First-principles data

AuPd$_{16}$Se$_{31}$ (P1, no. 1)
functional: r2SCAN meta-GGA
density: 7.25 g/cm³
energy above competing phases: 31 meV/atom
cohesive energy: 3.36 eV/atom
states at Fermi level: 0.21 per eV per atom

NiNa$_2$O$_3$ (C2/m, no. 12)
functional: r2SCAN meta-GGA
density: 4.24 g/cm³
energy above competing phases: -27 meV/atom
cohesive energy: 3.93 eV/atom

CuBe4Al (F-43m)
functional: r2SCAN meta-GGA
density: 3.70 g/cm³
energy above competing phases: 6 meV/atom
cohesive energy: 3.87 eV/atom
states at Fermi level: 0.12 per eV per atom

pyrochlore yttrium zirconate
functional: r2SCAN meta-GGA
density: 5.43 g/cm³
energy above competing phases: 54 meV/atom
cohesive energy: 7.36 eV/atom

BaS4O13 (C2/c)
functional: r2SCAN meta-GGA
density: 2.99 g/cm³
energy above competing phases: -40 meV/atom
cohesive energy: 4.43 eV/atom

tetragonal Ce1 Co1 In5 (P4/mmm)
functional: r2SCAN meta-GGA
density: 7.98 g/cm³
energy above competing phases: -3 meV/atom
cohesive energy: 3.29 eV/atom
states at Fermi level: 0.47 per eV per atom

KBeAsO4 (I-4)
functional: r2SCAN meta-GGA
density: 3.19 g/cm³
energy above competing phases: 14 meV/atom
cohesive energy: 4.78 eV/atom

Zn5SeS4 (I-4)
functional: r2SCAN+rVV10
density: 4.45 g/cm³
energy above competing phases: 4 meV/atom
cohesive energy: 3.28 eV/atom